First-principles data

Formula  Symmetry  Theory  Incompressibility [GPa]
Tl3YF6  P21/c  r2SCAN meta-GGA  32
Re2AlGe  P4mm  r2SCAN meta-GGA  247
Ag3Al5S9  C2  r²SCAN+rVV10  58
Bi2BeTaVO9  Cm  r²SCAN+rVV10  155
Ti6MnCu4Cd2  I4/mmm  r2SCAN meta-GGA  127
Zr21Si6C6N22  P-3m1  r2SCAN meta-GGA  250
Hf3Ti3C2N3  P1  r2SCAN meta-GGA  221
InIrO4  P21/c  r2SCAN meta-GGA  205
Nb4Pt4In3Ga  I-42m  r²SCAN+rVV10  173
RbHf4N5  P-6m2  r2SCAN meta-GGA  171
Li2MoO4  Fd-3m  r2SCAN meta-GGA  73
Sr7Sb2O12  R32  r2SCAN meta-GGA  93
MgBeH4  Pnma  r2SCAN meta-GGA  37
ZrNb5C6  C2/m  r2SCAN meta-GGA  298
Li2Mg2HfO5  C2/m  r2SCAN meta-GGA  128
Y10Al3Th4N12  P-3m1  r2SCAN meta-GGA  140
Nd4Ti26N39  C2/m  r2SCAN meta-GGA  172
Li12BiNb3O16  R3m  r2SCAN meta-GGA  99
GdCu16Cd8Sn7Te23S8I  P1  r²SCAN+rVV10  53
MgHf2TiN4  P4/mmm  r2SCAN meta-GGA  259
Cu2BeSiTe3Se  P1  r2SCAN meta-GGA  63
ScHf3Al8  R3m  r2SCAN meta-GGA  120
LiAg16Hg6RuSi8O32  P1  r2SCAN meta-GGA  66
Zn2InGaO5  P63/mmc  r2SCAN meta-GGA  173
Zn4Sb2Te3  P2221  r²SCAN+rVV10  48
Ni2Pt3  P-1  r2SCAN meta-GGA  231
Co2GeSi  P21  r2SCAN meta-GGA  209
Ti4NiCd4  I4/mmm  r2SCAN meta-GGA  97
FeCo2Ni2  I4/mmm  r2SCAN meta-GGA  208
CoPdSn2Te2  P21/c  r2SCAN meta-GGA  89
LiMoO2  P-1  r2SCAN meta-GGA  166
Sc5SiN5  P4/mmm  r2SCAN meta-GGA  199